First-principles data

The (010) surface plane of In₂AlCu₃O₆ (C2/m, #12) (slab thickness = 4.7 Å) was studied in DFT (PBEsol), where its mean NN distance equals 1.864 Å, its film thickness t from the outermost nuclear positions equals 3.026 Å and its shortest nearest-neighbor distance equals 1.796 Å.